## monoclinic Ga2AlInAs2BiSb (Pm)
hybrid DFT (HSE06) results
remark: doubtful: it includes the strain energy of another functional's geometry
energy of mixing from Ga2AlInAs2Sb2 and Ga2AlInAs2Bi2 in the Pm structure: 8.221 meV/atom